First-principles data

With HSE06 hybrid DFT, we obtain for Ca3 Mg1 (#221) a frequency of the lowest Γ-point optical mode (negative values denote imaginary frequencies) of 120.7 1/cm. With r2SCAN meta-GGA, we obtain for As1 B1 Ga1 Sb1 (#25) (P = 3 GPa) an average volume per atom of 19.8 Å3/atom. With PET-OMAD-S (machine-learned potential), we obtain for Ag2 S2 Sr1 (#164) an average volume per atom of 21.3 Å3/atom. Calculations on N1 O1 Ta1 (#109) with HSE06 hybrid DFT (remark: doubtful: it includes the strain energy of another functional's geometry) yield an enthalpy of formation of -2.00 eV atom⁻¹. With r2SCAN meta-GGA, we obtain for Hf1 N3 W2 (#155) an average volume per atom of 10.6 Å3/atom. With r²SCAN+D3(BJ), we obtain for In1 Pd1 Zr2 (#123) an average volume per atom of 19.7 Å3/atom. Calculations on Rh2 Sn2 Sr1 (#69) with GGA-PBEsol yield a density of states within about 0.4 eV of the Fermi energy of 0.466 states/eV per atom. With GGA-PBEsol, we obtain for Nb1 Pd5 Zn1 (#123) a ρ(300 K) of 7.4 μΩ cm. Calculations on Al3 N1 P2 (#44) with PBEsol+D3 yield a calculated E<sub>g</sub> of 0.21 eV. With BLYP, we obtain for Ga3 O6 Y1 (#146) (remark: doubtful: it includes the strain energy of another functional's geometry) an enthalpy of formation of -2.16 eV atom⁻¹. With GGA-PBEsol, we obtain for HfNiAg (I4mm) an elastic stiffness coefficient c<sub>13</sub> of 114.8 GPa, an elastic stiffness coefficient c<sub>33</sub> of 216.2 GPa, an elastic stiffness coefficient c<sub>44</sub> of 65.95 GPa, a ħω_p (directional average) of 4.252 eV, an in-plane Drude plasma frequency of 4.564 eV and a free-carrier plasma energy in the c direction of 3.546 eV. Calculations on Te2 Ti3 (#139) with r²SCAN+D3(BJ) yield a density of states within about 0.2 eV of the Fermi energy of 0.735 states/eV per atom.